Compound  Space group  System  Theory  Remark  Result
Mo at the Σ9 (114)[1$\bar{1}$0] symmetric tilt grain boundary in fcc Rh  -  substituting for Rh, 3.26 solute atoms per nm²  PBEsol + Landauer transport  the same calculation in r2SCAN missed its lab check on pure metals' clean boundaries; may not be converged  specific resistance added to the clean boundary's 0.075 fΩ m²; specific resistance 0.494 fΩ m²; mean electron reflection probability 53.8 %; Landauer conductance per area 1.088 ×10¹⁵ S/m²
NbSi2  P6222  Y migration by the vacancy mechanism, on Nb's site, paired with a vacancy of Nb  DFT-r2SCAN  not checked against measurements  solute-vacancy binding energy (positive if they attract) 0.27 eV
nickel (Ni)  Fm$\bar{3}$m  one sulfur atom captured by a single vacancy, ferromagnetic, S next to 12 Ni  RPBE  -  vibrational energy ħω of S in the fixed host (lowest of three modes) 13 meV; vibrational energy ħω of S in the fixed host (middle of three modes) 13 meV; vibrational energy ħω of S in the fixed host (highest of three modes) 16 meV
gas-phase dissociative electron attachment e⁻ + HiPr-fmd → CH3CHNCHNHCH(CH3)2 + CH3⁻  -  parent molecule: N,N'-diisopropylformamidine  CCSD(T)//ωB97X-D3(BJ)  not checked against measurements  thermochemical threshold energy at 0 K 3.28 eV
gaseous MoPhF5  -  name: pentafluoro(phenyl)molybdenum  binary-encounter-Bethe (BEB) theory on G0W0 levels//ωB97X-D3(BJ)  not checked against measurements  total electron-impact ionization cross section at 10 eV 0.0111 Å²; total electron-impact ionization cross section at 12 eV 0.586 Å²; total electron-impact ionization cross section at 15 eV 1.89 Å²; total electron-impact ionization cross section at 20 eV 6.03 Å²; total electron-impact ionization cross section at 30 eV 13.2 Å²; total electron-impact ionization cross section at 50 eV 20.1 Å²
amorphous In-Ga-Zn oxide (In:Ga:Zn = 1:4:1)  -  O atom (bonded to 1 In and 2 Ga; 2.94 Å from the defect) at interstitial H (charge +1; as a hydroxyl; nearest metals Ga at 2.4 Å, Zn at 2.5 Å, In at 2.6 Å, In at 2.8 Å and Zn at 3.4 Å)  DFT-r2SCAN  not checked against measurements; a learned potential made the glass; without the cell's charged background, about 0.2 eV higher per unit of positive charge; with the core hole its sign may differ  initial-state O 1s binding-energy shift (relative to its element's mean in the defect-free film) -0.24 eV; initial-state O 1s binding-energy shift (relative to the same atom without the defect) 0.19 eV
Hf_In near the a-HfO$_{2}$/a-In$_{2}$O$_{3}$ interface  -  3.0 Å into the amorphous In2O3 from interface 1, at a site bonded to 6 O  TASK  one site in one model; a metastable level in HSE06; the glass itself may hold the carrier; includes a wider rearrangement of the stack; involves a charge at which the stack's own anions bond to each other; not converged with the cell's size  transition level above valence band of amorphous In2O3 (+3/+2) 0.86 eV
gaseous TaCl3Br2  -  name: dibromotrichlorotantalum  binary-encounter-Bethe (BEB) theory on G0W0 levels//ωB97X-D3(BJ)  not checked against measurements  total electron-impact ionization cross section at 12 eV 0.513 Å²; total electron-impact ionization cross section at 15 eV 3.74 Å²; total electron-impact ionization cross section at 20 eV 9.75 Å²; total electron-impact ionization cross section at 30 eV 17.0 Å²; total electron-impact ionization cross section at 50 eV 22.2 Å²; total electron-impact ionization cross section at 70 eV 22.8 Å²